Relaxed structures from a DFT study of N on O's site near the interface of amorphous HfO2 on amorphous InGa3Zn2O8

They can include metastable forms and reference structures, such as a clean host or a free molecule. Learned potentials proposed many of the starting structures, and made any amorphous part.

A periodic cell (Ga60Hf80In20NO319Zn40, charge +1), relaxed in HSE06:
520
Lattice="11 11 0 -11 11 0 0 0 25.96" pbc="T T T"
O -4.689 8.367 0.016
Ga 0.876 4.845 0.196
Ga 0.881 15.821 0.193
O 0.641 1.328 0.386
O 0.661 12.318 0.358
Ga -9.185 9.324 0.564
Ga 1.835 9.339 0.554
O 4.537 5.729 0.705
O -6.727 10.98 0.663
O 4.318 10.978 0.658
O 4.52 16.736 0.745
O 0.555 8.041 0.816
O 0.604 18.966 0.78
O 3.483 8.446 0.888
O -7.535 8.451 0.918
O -0.73 16.803 0.946
O -0.713 5.837 0.951
Zn -6.238 12.877 0.999
Zn 4.772 12.885 1.002
In -1.258 2.445 1.109
In -1.243 13.419 1.085
O -3.289 9.951 1.323
O 7.69 9.961 1.304
O 1.845 5.502 1.673
O -3.812 5.856 1.728
Zn -3.708 11.842 1.7
Zn 7.285 11.85 1.71
O 1.836 16.476 1.683
O -3.798 16.842 1.692
Zn -3.92 7.961 1.805
Zn 7.097 7.95 1.788
In -1.211 9.8 1.833
In 9.762 9.832 1.842
O -9.995 10.334 1.93
O 1.048 10.351 1.93
Ga -6.513 9.764 2.096
Ga 4.519 9.773 2.095
Ga -9.606 12.281 2.137
Ga 1.412 12.275 2.118
O -4.773 13.601 2.138
O 6.226 13.62 2.149
Zn -5.271 15.564 2.1
Zn 5.712 15.577 2.104
O -7.855 13.019 2.183
O 3.16 13.012 2.183
Ga 0.523 6.763 2.269
O -1.963 7.774 2.347
Ga 0.514 17.748 2.264
O -1.938 18.797 2.317
O 0.588 3.023 2.394
In 3.482 6.768 2.427
O 0.596 14.007 2.366
O -1.638 11.846 2.457
O 9.329 11.869 2.483
O -2.097 14.695 2.539
Ga -2.091 16.578 2.517
In 3.461 17.757 2.462
O -2.099 3.728 2.56
Ga -2.1 5.612 2.55
Zn 2.629 3.836 2.708
Zn 2.643 14.826 2.709
O -5.789 8.071 2.873
O 5.233 8.077 2.852
O -5.246 11.038 2.967
O 5.775 11.056 2.998
O 1.735 7.848 3.132
O 1.706 18.841 3.147
O 4.234 4.928 3.363
O 4.23 15.911 3.385
O -7.686 10.163 3.46
O 3.349 10.158 3.465
O -0.406 16.766 3.542
O -0.401 5.791 3.553
Zn -3.433 13.834 3.627
Zn 7.554 13.869 3.639
Ga -9.516 9.649 3.725
Ga 1.517 9.652 3.72
Zn -6.967 11.994 3.706
Zn 4.047 12.001 3.715
Ga 0.162 4.065 3.889
Ga 0.175 15.046 3.863
O -0.703 9.634 3.968
O -0.725 20.653 3.984
O -9.848 11.747 4.065
O 1.177 11.743 4.06
O -2.809 6.051 4.314
O -2.822 17.07 4.253
Ga -4.263 10.64 4.443
In -1.949 7.958 4.496
Ga 6.74 10.659 4.489
In -0.914 11.783 4.483
In 10.067 11.796 4.515
In -1.958 18.966 4.474
O 1.898 4.293 4.558
O 1.897 15.255 4.565
Ga -5.562 7.88 4.719
Ga 5.432 7.895 4.712
O -3.907 8.881 4.671
O 7.089 8.892 4.671
O 3.484 6.932 4.876
O -2.998 11.978 4.895
O 3.452 17.897 4.886
O -0.759 2.961 5.032
O 8.007 11.979 4.959
O -0.739 13.948 5.012
O -4.413 14.598 5.05
O 6.596 14.574 5.104
Ga 3.451 5.091 5.151
Ga 3.448 16.057 5.168
O -7.34 12.97 5.259
O 3.682 12.959 5.282
Ga -3.793 16.22 5.508
Ga -3.793 5.2 5.564
O 1.617 9.311 5.575
O 1.588 20.307 5.578
O -5.117 6.44 5.723
O 5.897 6.461 5.714
O -5.159 11.235 5.934
O 5.863 11.229 6
In 1.901 12.237 6.007
In -9.119 12.268 6.007
Ga 2.772 8.049 6.129
Zn -5.963 13.943 6.121
Ga 2.743 19.038 6.114
Zn 5.054 13.913 6.182
O -6.444 8.701 6.327
O 4.579 8.705 6.362
O -1.289 18.914 6.433
O -1.279 7.903 6.452
O -0.197 11.302 6.509
O -0.218 0.337 6.561
Zn 0.029 9.296 6.689
Ga -3.603 12.125 6.718
Zn -0.005 20.331 6.688
Ga -0.585 3.405 6.801
O 4.063 4.564 6.827
Ga 7.42 12.117 6.788
Ga -0.544 14.417 6.773
O 4.055 15.541 6.847
Ga -6.286 10.393 7.087
Ga 4.741 10.387 7.151
O -3.078 16.236 7.229
O 1.033 2.663 7.295
O -3.087 5.199 7.292
O -0.494 5.154 7.269
O 1.023 13.604 7.318
O -0.48 16.152 7.286
Zn -5.364 7.233 7.423
Zn 5.651 7.229 7.425
O -7.997 11.023 7.367
O 3.024 11.014 7.392
O -1.943 13.348 7.482
O -4.728 13.351 7.514
O -1.944 2.336 7.574
Ga -1.911 6.629 7.619
O 6.281 13.327 7.598
Ga -1.909 17.654 7.613
O 2.045 7.436 7.697
O -2.73 10.788 7.725
O 2.026 18.463 7.702
O 8.273 10.76 7.793
Ga -1.114 11.68 8.087
Zn 0.903 5.907 8.227
O -3.621 7.673 8.21
Ga 9.879 11.644 8.198
O 7.38 7.669 8.25
Zn 0.897 16.937 8.252
O 0.436 9.77 8.643
O -5.246 10.443 8.583
In -3.325 14.64 8.575
In -3.347 3.616 8.689
O 5.751 10.434 8.671
O 0.38 20.835 8.668
Ga 4.188 4.687 8.767
Ga -3.585 9.445 8.805
Ga 4.187 15.694 8.779
O -6.475 6.693 8.911
O 4.532 6.65 8.911
Ga 7.417 9.432 8.892
Ga 2.2 10.346 8.903
Ga -8.826 10.379 8.887
Zn 1.731 2.69 9.013
Zn 1.775 13.644 9.018
O -0.826 6.897 9.204
Zn -5.572 12.556 9.152
O -7.261 13.911 9.154
O 3.75 13.915 9.203
O -0.82 17.943 9.188
Zn 5.4 12.591 9.252
Ga 2.819 7.408 9.447
Ga 2.822 18.44 9.438
O 2.326 5.496 9.567
O -7.564 9.224 9.568
O 3.451 9.183 9.591
O -4.982 15.628 9.595
O 5.988 15.665 9.582
O 2.358 16.507 9.564
O -9.076 11.827 9.946
O -1.038 12.015 9.89
O -3.819 13.06 9.943
Ga -0.288 8.681 9.986
O -2.064 9.331 10.043
O 1.952 11.783 9.976
O 9.858 11.996 10.021
Ga -0.294 19.724 10.032
O 7.141 13.072 10.099
In 6.29 6.65 10.223
In -4.724 6.666 10.225
O 8.915 9.324 10.154
O -2.161 15.226 10.341
O -2.187 4.19 10.473
O 6.372 8.826 10.518
O -4.621 8.864 10.461
O 1.322 7.856 10.63
Ga -1.47 16.915 10.649
O 1.33 18.875 10.611
O 1.006 3.211 10.711
Ga -1.486 5.895 10.682
Ga -6.177 9.929 10.681
Ga 4.832 9.925 10.709
O 1.127 14.191 10.748
O -6.21 11.756 10.78
Ga -2.621 12.013 10.826
O 4.746 11.75 10.857
Ga 8.278 11.951 11.019
Zn 0.466 0.476 11.113
Zn 0.464 11.42 11.086
O -2.883 6.905 11.174
In -7.739 13.052 11.209
O -2.88 17.875 11.194
Ga 1.754 4.851 11.341
In 3.209 13.043 11.303
Ga 1.825 15.887 11.332
Zn -3.843 14.561 11.358
Ga -3.056 8.856 11.6
Zn 7.177 14.489 11.569
O -0.014 16.4 11.623
O 3.414 4.07 11.684
O -0.048 5.42 11.69
Ga 7.912 8.807 11.708
O 3.46 15.072 11.766
O 0.01 9.589 11.872
O 0.077 20.633 11.865
In -0.794 3.194 12.039
O 5.143 6.581 11.953
O -5.891 6.672 11.951
O -3.232 10.769 12.021
In -0.726 14.245 12.001
O 7.624 10.686 12.176
O -2.625 13.224 12.294
O -6.559 9.445 12.405
O 4.453 9.396 12.422
Ga 1.085 8.055 12.533
O 8.271 13.101 12.522
Ga 1.135 19.109 12.525
Ga 4.658 4.979 12.589
Ga 4.683 16.067 12.619
O -0.166 1.276 12.741
O -0.156 12.274 12.682
O 2.098 17.368 12.81
O 2.083 6.344 12.856
O -8.39 12.08 12.895
O -4.995 14.723 12.853
O 2.586 12.024 12.996
O 6.115 14.994 13.007
Zn 5.636 8.063 13.202
Zn -5.337 8.15 13.172
O 1.111 3.695 13.336
O -3.427 8.404 13.322
O 7.551 8.256 13.412
Zn -0.773 10.52 13.395
O 1.051 14.702 13.358
O -0.458 18.462 13.396
O -0.451 7.422 13.476
Zn 10.305 10.449 13.454
Zn 3.327 10.3 13.593
Zn -7.153 10.748 13.618
O -1.494 15.478 13.641
O -1.466 4.353 13.72
Hf -3.642 12.015 13.716
Hf 0.241 16.591 13.825
Hf 0.221 5.521 13.88
Hf 7.281 11.817 14.043
Hf 1.288 1.899 14.149
O 2.052 8.626 14.104
Hf 1.245 12.92 14.197
O 2.006 19.599 14.16
N -5.669 12.125 14.279
O 4.399 5.181 14.425
Zn -2.149 7.496 14.444
O 4.337 16.274 14.472
Zn -2.118 18.412 14.52
O -2.263 10.87 14.642
Hf 3.189 6.859 14.704
O 8.821 10.687 14.676
Hf 3.178 17.989 14.723
O 5.492 12.907 14.804
Hf -5.051 14.802 14.937
O 4.911 7.905 14.998
O -6.053 8.054 14.982
O -3.299 13.568 15.023
O -10.526 10.963 15.132
Hf 5.729 14.926 15.086
O 0.434 10.947 15.151
O -4.949 11.104 15.168
O -0.581 13.339 15.242
O 6.128 10.526 15.262
O 1.672 16.744 15.319
O -0.293 2.409 15.402
O 1.689 5.629 15.358
O 8.144 13.096 15.374
O -7.713 10.591 15.542
O 3.178 10.616 15.508
O -3.687 4.963 15.61
O 2.458 13.525 15.643
Hf -1.805 14.993 15.627
O -3.81 16.126 15.625
O -0.866 16.862 15.629
Hf -1.792 3.958 15.744
O -0.85 5.816 15.678
O -8.399 13.286 15.671
O -3.023 7.857 16.12
Hf -9.389 9.534 16.109
Hf -1.252 11.715 16.132
Hf 9.719 11.847 16.097
Hf 1.541 9.465 16.157
Hf 4.709 11.671 16.278
Hf -6.559 12.109 16.253
O -3.017 18.729 16.255
Hf 6.201 8.79 16.409
Hf -4.857 8.685 16.531
O 2.666 7.656 16.596
O -5.92 14.148 16.563
O 2.716 18.699 16.627
O -0.017 8.061 16.695
O 0.01 19.102 16.718
O 0.142 14.959 17.043
Hf 0.721 17.2 17.041
O 0.083 4.019 17.14
Hf 0.72 6.173 17.062
O 5.396 14.908 17.081
Hf 1.876 3.038 17.375
Hf 1.972 14.078 17.43
O -5.462 7.086 17.508
O -0.791 10.317 17.517
O 10.12 10.389 17.506
O -2.395 15.35 17.545
O 5.499 7.266 17.62
Hf -3.918 16.811 17.625
O -2.473 4.257 17.668
Hf -1.838 8.428 17.743
O 4.872 9.825 17.652
O -5.1 12.038 17.685
O 6.09 12.182 17.68
Hf -4.095 5.501 17.771
O -3.455 9.693 17.837
Hf -1.781 19.517 17.782
O -1.547 1.819 17.904
O 7.493 9.663 17.91
O 2.209 9.988 17.916
O -8.765 10.069 17.917
O -1.58 12.768 17.853
O 3.584 12.793 17.92
O -5.994 9.566 18.031
O 2.295 15.992 18.024
O 2.279 4.902 18.051
O -7.541 12.873 18.085
Hf 3.669 8.108 18.413
Hf -7.369 8.08 18.484
O 1.034 12.639 18.51
O 0.969 1.677 18.556
O -2.754 6.811 18.663
Hf -5.646 13.772 18.743
O -2.674 17.883 18.738
Hf 5.352 13.786 18.838
Hf -0.941 14.612 18.807
O -4.92 15.643 18.797
Hf -0.94 3.612 18.905
O -0.219 5.76 18.905
O -0.21 16.733 18.872
O 1.678 7.542 19.034
O 1.661 18.546 19.062
Hf -0.87 11.393 19.248
Hf 10.177 11.439 19.234
Hf -4.554 10.869 19.262
Hf 6.552 10.964 19.289
Hf 2.736 11.416 19.338
Hf -8.292 11.418 19.413
O 6.144 15.693 19.434
O -0.875 8.404 19.563
O -0.825 19.44 19.582
O 3.836 6.455 19.727
O 3.873 17.472 19.709
O -4.03 13.059 19.802
Hf 1.774 5.654 19.936
O 6.992 13.054 19.864
Hf 1.795 16.649 19.938
O 4.706 11.906 20.012
O 3.421 9.431 20.062
O -2.587 10.755 20.12
O 8.467 10.783 20.141
O -6.325 11.876 20.065
O -2.136 4.505 20.248
O -7.73 9.413 20.154
O 0.82 10.737 20.186
O -10.17 10.776 20.249
O 0.826 14.834 20.174
O -2.151 15.481 20.159
O 0.79 3.865 20.256
Hf -1.542 6.47 20.436
O -1.085 13.069 20.429
O 4.213 14.419 20.427
O -6.588 14.453 20.441
Hf -1.5 17.44 20.435
O -1.094 2.077 20.482
Hf 0.922 8.742 20.553
Hf 0.965 19.765 20.6
O -4.819 9.712 20.99
O 6.232 9.737 20.963
O 2.399 12.575 21.1
O -8.588 12.67 21.126
Hf 4.758 16.298 21.186
Hf 4.65 5.337 21.263
O 0.398 6.772 21.297
O -2.921 7.662 21.334
Hf -3.345 14.23 21.285
Hf 7.642 14.262 21.327
O 0.419 17.743 21.295
O -2.864 18.659 21.333
Hf 0.605 13.302 21.5
Hf 0.591 2.307 21.551
O 2.617 5.54 21.781
Hf -2.862 9.601 21.831
Hf 8.199 9.598 21.831
O -4.373 15.915 21.784
O 2.674 16.56 21.753
Hf -6.602 9.016 21.912
Hf 4.438 9.045 21.861
O -4.359 4.892 21.997
O -5.686 7.154 22.046
O 5.325 7.173 22.039
O -0.7 9.457 21.954
Hf -6.728 12.985 21.987
Hf 4.242 12.989 22.002
O -0.654 20.45 21.98
O 2.325 8.41 22.105
O 2.311 19.392 22.191
O -1.887 16.597 22.396
O -1.87 5.666 22.455
O -6.764 10.948 22.544
O 4.259 10.95 22.525
O -4.734 13.144 22.518
O 6.244 13.142 22.526
O -6.758 14.958 22.913
O 4.256 14.954 22.901
Hf -3.738 17.638 22.901
O -2.291 2.807 22.977
Hf -3.747 6.654 22.955
O -2.286 13.795 22.951
O 0.471 3.479 23.138
Hf 1.645 6.773 23.1
O 0.49 14.476 23.09
Hf 1.652 17.718 23.103
O 0.468 0.928 23.237
O 0.456 11.928 23.207
O -3.756 8.68 23.511
O 7.273 8.658 23.49
O -2.301 10.739 23.506
O 8.736 10.715 23.522
Hf -0.311 10.156 23.76
Hf -0.264 21.134 23.796
Hf -1.347 4.388 23.904
Hf -1.348 15.375 23.889
O 0.353 8.206 23.976
O -6.704 8.912 24.04
O 4.316 8.916 24.012
O -7.826 12.699 24.049
O 3.182 12.693 24.006
O 0.338 19.162 23.979
O 5.826 5.926 24.431
O 3.138 6.354 24.39
Hf -3.881 13.178 24.419
Hf 7.115 13.194 24.43
O 3.133 17.34 24.415
O 0.331 5.79 24.52
O -5.185 5.945 24.487
O 0.325 16.758 24.519
Hf 3.947 10.848 24.56
Hf -7.077 10.853 24.573
Hf 1.285 13.175 24.647
Hf 1.278 2.185 24.678
O -2.479 6.525 24.721
O -4.915 11.29 24.701
O 6.109 11.284 24.684
O -2.456 17.469 24.66
Hf 4.155 4.461 24.806
Hf 4.162 15.469 24.783
O -9.093 10.257 24.957
O 1.952 10.273 24.955
O -2.966 3.919 25.084
Hf 7.528 9.93 25.143
O -2.964 14.895 25.07
Hf -3.486 9.94 25.161
Hf 4.677 7.438 25.337
Hf -6.345 7.438 25.379
Hf -0.789 7.351 25.405
O -5.571 13.984 25.406
O 5.424 13.984 25.409
Hf -0.795 18.331 25.408
O -0.315 3.494 25.545
O 2.337 3.824 25.478
O -1.377 9.4 25.521
O -0.31 14.469 25.515
O 2.344 14.81 25.458
O -1.359 20.383 25.546
Zn -3.772 5.484 25.829
Zn -3.774 16.476 25.791
O 6.348 8.33 25.944
O -2.768 12.261 25.888
O 8.23 12.291 25.902
